Computed values

| crystal | case | method | distance from the Pt atom to its nearest neighbour, Te (charge +1) [Å] | distance from the Pt atom to its nearest neighbour, Te (charge 0) [Å] |
|---|---|---|---|---|
| zinc-blende CdTe | platinum interstitial defect (Pt$_{\mathrm{i}}$) | DD-RSH-CAM | 2.66 | 2.72 |